Task: estimate the HSE result for Be2CdZnTe2Se2 (space group Cm, #8).
Answer: calculated band gap 2.33 eV

In the lab, CdSe (F-43m) shows a band gap of 1.7 eV (zincblende, 300 K).
Q: What does r2SCAN+D3(BJ) give for zinc-blende CdSe (space group F-43m)?
A: The calculated band gap is 1.06 eV.

Q: What does r²SCAN give for SnPtS4 (space group C2/m) (remark: doubtful: it includes the strain energy of another functional's geometry)?
A: The formation energy is -0.50 eV per atom.

Task: estimate the RPBE result for the (101) surface of PtS (space group P42/mmc) (15.3 Å film) (remark: doubtful: it includes the strain energy of another functional's geometry).
Answer: surface energy 0.62 J/m²